compound; space group; method; result
Na2SrPuSe4; P2/m; r2SCAN+rVV10; modulus of the Pu atomic spin moment with SO coupling 3.99 μB
RbNa2NpI6; R3; r2SCAN+U; "modulus of the Np atomic spin moment with SO coupling 3.75 μB; total spin magnetization with SOC 3.89 μB per formula unit"
LiTlNpBr₅; C2/c, #15; r2SCAN+rVV10; "modulus of the Np atomic spin moment with SO coupling 3.63 μB; total spin magnetization with SOC 3.88 μB per formula unit"
Tl3CuZn2F9; C2/m; DFT (r2SCAN); "modulus of the Cu atomic spin moment with SO coupling 0.77 μB; total spin magnetization with SOC 1.00 μB per formula unit"
EuCuTeF; P4/nmm, #129; DFT (r2SCAN); "modulus of the Eu atomic spin moment with SO coupling 6.73 μB; total spin magnetization with SOC 6.98 μB per formula unit"
Rh₂Cm₅O₁₂; C2/m, #12; DFT (r2SCAN); "modulus of the Rh atomic spin moment with SO coupling 0.46 μB; Cm spin moment magnitude (with SOC) 6.10 μB; total spin magnetization with SOC 31.18 μB per formula unit"
BaPtRhO₆; P312, #149; DFT (r2SCAN); "modulus of the Pt atomic spin moment with SO coupling 0.25 μB; modulus of the Rh atomic spin moment with SO coupling 0.86 μB; modulus of the O atomic spin moment with SO coupling 0.20 μB"
HgMn₂SnCl₈; P2/m, #10; r2SCAN+U+rVV10; modulus of the Mn atomic spin moment with SO coupling 4.50 μB
CaBiNiO₅; P2₁/c, #14; r2SCAN+U; modulus of the Ni atomic spin moment with SO coupling 1.94 μB
LaHf₂Fe₉; R3̄m, #166; DFT (r2SCAN); "modulus of the La atomic spin moment with SO coupling 0.31 μB; modulus of the Hf atomic spin moment with SO coupling 0.65 μB; total spin magnetization with SOC 18.50 μB per formula unit"
Ti5Ta2Nb2; P-1; DFT (r2SCAN); modulus of the Ti atomic spin moment with SO coupling 0.36 μB
Tl₃WI₂Cl₆; P1̄, #2; r2SCAN+U+rVV10; "modulus of the W atomic spin moment with SO coupling 0.77 μB; total spin magnetization with SOC 1.00 μB per formula unit"
Li₂NpPuN₄; I4̄m2, #119; DFT (r2SCAN); "modulus of the Np atomic spin moment with SO coupling 1.21 μB; modulus of the Pu atomic spin moment with SO coupling 3.23 μB; modulus of the N atomic spin moment with SO coupling 0.13 μB; total spin magnetization with SOC 4.75 μB per formula unit"
VIr3Al2; P4/mmm; DFT (r2SCAN); modulus of the V atomic spin moment with SO coupling 0.85 μB
K₄Y₃UTe₈; R3̄m, #166; r2SCAN+rVV10; "modulus of the U atomic spin moment with SO coupling 2.67 μB; total spin magnetization with SOC 2.89 μB per formula unit"
TiMnPt₁₄; P4/mmm, #123; DFT (r2SCAN); modulus of the Mn atomic spin moment with SO coupling 4.02 μB